Task: estimate the binary-encounter-Bethe (BEB) theory on Hartree-Fock orbitals with an ωB97M-V threshold result for gaseous Sb(SiMe3)2 (name: bis(trimethylsilyl)antimony) (remark: not checked against measurements).
Answer: total electron-impact ionization cross section Q_ion(8 eV) 0.136 Å², total electron-impact ionization cross section Q_ion(10 eV) 1.26 Å² and total electron-impact ionization cross section Q_ion(12 eV) 2.73 Å²

Q: What does optB88-vdW//rev-vdW-DF2 give for the reaction Ti(N(CH3)2)3(Cp)* → Ti(cyclo[CCHCHCHCH])(N(CH3)2)3* + H* on Si-terminated C54-TiSi2(111) precovered with 4.4 I per nm² (1.82 nm² cell) (remark: the same calculation in rev-vdW-DF2 missed its lab check on clean surfaces' barriers; the layer rearranges into a higher form than its reference, and a lower one may exist)?
A: The reaction barrier measured from the adsorbed reactant is 1.06 eV and the Ea,app (from the gas-phase reactant) is 0.25 eV.

Q: What does rev-vdW-DF2 give for the reaction Al(CH3CH(CH2)CH3)(N(CH3)2)* → Al(CH3CH(CH2)CH3)* + N(CH3)2* on Al-terminated D023-ZrAl3(110) (remark: this method missed its lab check)?
A: The reaction barrier measured from the adsorbed reactant is 0.74 eV.

Q: What does r2SCAN give for an In atom (bonded to 6 O; 3.58 Å from the defect) at interstitial H (charge -1; as H on metal; nearest metals In at 1.8 Å, In at 2.0 Å, In at 2.1 Å, Ga at 3.2 Å and In at 3.5 Å) in amorphous In-Ga-O with In:Ga = 2:1 (remark: not checked against measurements; a learned potential made the glass; usually not the lowest form at this charge; without the cell's charged background, about 0.2 eV higher per unit of positive charge; with the core hole its sign may differ)?
A: The In 1s binding energy shift in the initial-state approximation, relative to the In mean in the pristine film is 0.00 eV and the initial-state ΔBE(In 1s) vs. the same atom without the defect is 0.01 eV.

Task: estimate the DD-r2SCAN result for the complex formed by N replacing O and Ba replacing Hf (N_{O}–Ba_{Hf}) in baddeleyite-type hafnium(IV) oxide (in its lowest form at each charge) (remark: not checked against measurements).
Answer: relaxation volume in charge state +2 with the Fermi level at the valence band maximum 14.6 Å^3 and Ω_rel for q = +2 with EF at the conduction-band minimum 17.1 Å^3

Task: estimate the rev-vdW-DF2 result for an ordered monolayer of the phosphonic acid C7H9O3P (R-PO(OH)2 → RPO3H* + H*, R = benzyl, H* on a surface anion) on uncovered (110) surface of TiO2 with the rutile structure (5.23 molecules per nm², 2 per cell) (remark: this kind of calculation missed its lab check; sensitive to the slab's thickness; not every molecule is bonded to the surface; protons moved, so the layer isn't quite the equation's product).
Answer: d_SAM (top uncoated-surface atom to top adsorbate atom, excl. H) 8.0 Å

Task: estimate the r2SCAN+rVV10 on rev-vdW-DF2 geometries result for an ordered monolayer of the phosphonic acid C12H27O3P (R-PO(OH)2 → RPO3H* + H*, R = dodecyl, H* on a surface anion) on bare (110) surface of RuO2 (5.1 molecules per nm², 2 per cell) (remark: not checked against measurements; r2SCAN+rVV10's magnetism here may be an artefact; not every molecule is bonded to the surface; protons moved, so the layer isn't quite the equation's product; without spin, though the layer may be magnetic).
Answer: SAM formation energy per molecule vs the unfunctionalized surface and gas-phase precursor (negative if exothermic) -3.53 eV

Task: estimate the r2SCAN with semicore states result for a Ga atom (bonded to 5 O at 1.83 to 2.33 Å) in amorphous Ga-Zn-O with Ga:Zn = 1:1 (defect-free, quenched sample 8) (remark: such values missed their lab check; a learned potential made the glass).
Answer: ⁷¹Ga C_Q 22.8 MHz

Q: What does rev-vdW-DF2 give for the band of the free N-H stretch of hydrogen-bonded NH2 bonded to Si (the lower in wavenumber of 2 such; one mode per cell) at the reacting site before the step N-H* + N-Hf(NH2)3* → (N)2Hf(NH2)2* + NH3 (earlier: HfCl4 binds at N-H and loses Cl as HCl, then NH3 replaces the grafted group's Cl with NH2, releasing HCl (three times)) on β-Si3N4(0001) surface terminated with 6.0 NH2 and 6.0 NH per nm² (1.5 nm² cell) (remark: not checked against measurements)?
A: The infrared band strength per cell for out-of-plane polarisation is 0.2 km/mol.

Task: estimate the RPBE//r2SCAN+rVV10 result for the reaction N-AlMe2* + NH2 → N-AlMe(NH2)* + Me (ligand's substitution by a radical; following N-H* + AlMe3 → N-AlMe2* + CH4; the grafted Al is bonded to one N and one NH2 of the surface) on AlN(10-10), with one NH2 on each top Al and one H on each top N (0.93 nm² cell) (remark: not checked against measurements).
Answer: adsorption energy before reaction (negative if bound) 0.01 eV, reaction energy after desorption of the gaseous product, relative to the separated reactants -1.16 eV, reaction energy from separated reactants to adsorbed products, before desorption -1.08 eV and desorption energy E_des (gaseous product) -0.08 eV

Task: estimate the r2SCAN+rVV10//rev-vdW-DF2 result for CoCp2 adsorbed on Co/Si-terminated CoSi(100) precovered with 2.6 N(CH3)2 per nm² (1.56 nm² cell) (remark: the same calculation in rev-vdW-DF2 missed its lab check on clean surfaces; the energy of spin polarization is rev-vdW-DF2's; the slab's lower magnetic state isn't used).
Answer: ΔE_ads (negative for stable adsorption) -0.96 eV and adsorption energy relative to that on the clean surface (positive = destabilized) 0.37 eV

Task: estimate the r2SCAN result for Bi replacing Zn (Bi_{Zn}) in wurtzite zinc monoxide (net spin 1 μB at charge +2 and 0 μB at charge +1) (remark: one charge would lose its carrier to a band; this method missed its lab check).
Answer: (+/2+) CTL above the VBM -0.39 eV and (+/2+) CTL below the CBM 1.65 eV

Q: What does RPBE//rev-vdW-DF2 give for the reaction Me-amd* → CH3CNCH3* + CH3N* on Al/Cu-terminated η2-CuAl(001) (axes b < c < a) (Me-amd: N,N'-dimethylacetamidinate) (remark: a much lower path may exist)?
A: The reaction barrier measured from the adsorbed reactant is 1.55 eV.

Q: What does harmonic transition-state theory on RPBE//rev-vdW-DF2 give for Si2H6(ads) → SiH3SiH2(ads) + H(ads) on TaSi2(10-12) (Si termination, Cl precoverage 9.2 nm⁻²) (1.53 nm² cell) (remark: the surface itself rearranges; the layer rearranges into a lower form than its reference; it may split as it lands; the layer has a lower arrangement that the search missed; counts from the reactant's rearranged layer; the top may be too high, as its layer is in a higher form than the reactant's; may include a further rebuilding of the surface; the layer is metastable; no saddle was found on the path; the reactant is unbound in this method, so this means little)?
A: The log10(kf/s⁻¹) at 200 °C is -15.8, the log10(kf/s⁻¹) at 300 °C is -11.2 and the log10(kf/s⁻¹) at 400 °C is -8.0.

Q: What does rev-vdW-DF2//r2SCAN+rVV10 give for the etch step (*Si)(*SiH)2Si• + CHF3(g) → (*Si)(*SiH)2SiF + CHF2(g) (the dangling bond taking F from CHF3) on hydrogen-terminated silicon (110) with one Si-H bond per top-layer atom (1.25 nm² cell) (remark: r2SCAN+rVV10 missed its lab check on barriers; semilocal DFT tends to lower or remove radicals' barriers)?
A: The activation energy Ea with respect to the adsorbed reactant state is 0.97 eV, the transition state energy ETS referenced to the free reactants is 0.80 eV, the ΔE‡_rev (adsorbed products → TS) is 1.21 eV and the overall activation barrier including desorption (largest uphill energy difference from any state to a later one) is 0.97 eV.

Q: What does PBEsol on HSE06 geometries give for the complex formed by Mn replacing Ga and As replacing N (Mn_{Ga}–As_{N}) in wurtzite gallium mononitride [P6_3mc] (charge +1, spin 3/2, about Cs symmetry, nucleus: Ga with 4 N at 1.93 to 1.95 Å, 3.29 Å from the atom with the most spin, mean of 2 alike) (remark: the sign means little, as η is near 1)?
A: The CQ(⁶⁹Ga) is 6.24 MHz.

Q: What does HSE06 give for Al on Zr's site near the interface of amorphous ZrO2 on amorphous Al2O3 (2.7 Å into the amorphous ZrO2 from interface 1, at a site bonded to 8 O) (remark: one site in one model; includes a wider rearrangement of the stack; involves a charge at which the stack's own anions bond to each other; not converged with the cell's size; this method missed its lab check)?
A: The U_eff = E(q+1) + E(q−1) − 2E(q) at q = 0 is -0.75 eV.

Task: estimate the B3LYP-D4/C-PCM result for the second transition state in the aqueous oxidation of the Ge-Si bond of Ge(OH)F2-SiH3 (a cluster model of SiGe) by peracetic acid (3 further explicit waters, etchant at 1 mol/L, multistep oxidation; at this point: 2 H transfers).
Answer: Ge-Si bond distance (bond to the leaving group) 4.498 Å and imaginary-mode frequency νi (magnitude) 472 cm⁻¹

Task: estimate the r2SCAN result for an O atom (bonded to 1 Ga and 3 Zn; 3.09 Å from the defect) at an O vacancy holding two H (charge 0; as two H on metals; the missing O was bonded to 1 Ga and 3 Zn; nearest metals Ga at 1.7 Å, Zn at 2.2 Å, Zn at 2.4 Å, Zn at 2.5 Å and Zn at 3.3 Å) in amorphous Ga-Zn-O with Ga:Zn = 1:2 (remark: such values missed their lab check; a learned potential made the glass; includes a lasting rearrangement of the glass).
Answer: ¹⁷O quadrupole coupling constant (C_Q) -2.21 MHz and asymmetry parameter η of the electric field gradient tensor 0.15

Q: What does r2SCAN-D4//rev-vdW-DF2 give for solid Al2(hmds)2(Me)2(NH2)2 (molecular crystal, space group P21/c, 2 formula units per primitive cell, hypothetical packing copied from the Ga analogue) (remark: the same calculation in rev-vdW-DF2 missed its lab check on differences between like compounds; melting and decomposition are ignored; this method overstates metal-organics' vapor pressures, on average over tenfold; a very soft mode may overstate the entropy and pressure)?
A: The base-10 logarithm of the vapor pressure in Pa at 25 °C is -4.0, the base-10 logarithm of the vapor pressure in Pa at 125 °C is 1.9, the base-10 logarithm of the vapor pressure in Pa at 175 °C is 3.9, the base-10 logarithm of the vapor pressure in Pa at 225 °C is 5.5 and the sublimation temperature at 1 Torr vapor pressure is 402 K.

Q: What does LAK ΔSCF on r2SCAN geometries give for the nearest metal to an H on metal at interstitial H (charge -1) in amorphous In-Ga-O with In:Ga = 1:1 (remark: not checked against measurements; a learned potential made the glass; without the cell's charged background, about 0.2 eV higher per unit of positive charge; some sites include a lasting rearrangement of the glass; most sites probably have a lower form)?
A: The In 3d CLS (min. of 12 In sites, site BE minus average In BE in the defect-free film) is -0.80 eV, the highest indium 3d binding-energy shift among the 12 sites occupied by indium, with that element's mean in the defect-free film taken as zero is 0.34 eV, the In 3d XPS binding energy shift from the indium average of the defect-free film, mean of the 4 sites coordinated to 4 O and 1 H is -0.13 eV and the In 3d XPS binding energy shift from the indium average of the defect-free film, mean of the 6 sites coordinated to 5 O and 1 H is -0.45 eV.

Task: estimate the rev-vdW-DF2 result for an ordered monolayer of the thiol C12H26S (R-SH → RS* + H*, R = dodecyl, H* on a surface anion) on clean β-Ga2O3 (010) surface (remark: not checked against measurements; the uncoated surface has a lower, rebuilt form; a small difference, which magnifies errors).
Answer: reaction energy ΔEr per molecule inserted into the monolayer (from 1.46 to 2.91 molecules/nm², negative if downhill) -2.7 eV

Task: estimate the PBEsol result for N at the coincidence interface of Ir(111) with N-terminated WC-type TaN(0001) (one solute atom per 1.02 nm², matched at 16:13 surface cells, rotated by 13.9°, TaN strained by 2.7% and 2.7%) (remark: the same calculation in r2SCAN missed its lab check; an idealized interface, with no sites tried inside the TaN; the fracture surfaces are metastable).
Answer: free-surface minus interface segregation energy per solute atom (Rice-Wang, negative = embrittling), with the solute on the TaN fracture surface 0.02 eV

Q: What does LAK on r2SCAN geometries give for an O atom (neighbours Zn at 1.98 Å (which has 4 O), Zn at 2.05 Å (4 O), In at 2.09 Å (4 O), In at 2.25 Å (6 O); 1.72 Å from the defect) at an O vacancy holding one H (charge 0; as H on metal; the missing O was bonded to 2 In and 2 Zn; nearest metals In at 2.0 Å, Zn at 2.1 Å, Zn at 2.3 Å, In at 2.6 Å and Zn at 2.7 Å) in amorphous In-Zn oxide (In:Zn = 1:3) (remark: a learned potential made the glass; it may ionize in a larger cell; this form is never the stable one in HSE06)?
A: The s contribution to the local spin moment in the PAW sphere is 0.007 electrons and the spin-up minus spin-down p occupancy of the atom's PAW sphere is 0.056 electrons.